First-principles data

SiPN3 (Pmn21) by r²SCAN -> cell volume per atom 11 Å³ per atom
NaCaBN2 (I-4m2) by r²SCAN -> shear modulus of elasticity 9 GPa, Young's modulus 26 GPa
(411)-oriented Ti10CoAs5 surface (I422) by r²SCAN -> surface energy γ 1.8 J/m²
GaAl2P3 (Cc) by r²SCAN -> enthalpy of formation -0.7 eV atom⁻¹
Ca2GaGeN (P21/m) by r²SCAN -> enthalpy of formation -0.8 eV atom⁻¹
MnNiAl2 (I4/mmm) by r²SCAN -> mass density 5.46 g/cc, energy relative to competing phases 82 meV per atom, cohesive energy per atom 4.18 eV atom⁻¹, D(EF) 0.56 per eV per atom
(110)-oriented LaNiAs2 surface (I-4m2), NSP calculation by r2SCAN+rVV10 -> surface energy γ 0.8 J/m²
Ba3Ir4Ga4 (I-43m) by r²SCAN -> shear modulus of elasticity 34 GPa, Young's modulus 92.2 GPa